Computed values

Crystal	Symmetry	Case	Functional	Calculated energy gap [eV]
AlKSeTe	P2221	-	LDA	1.99
Ga7P2As3Sb2	R3m	on the lattice of In7P2As3Sb2	HSE06	0.00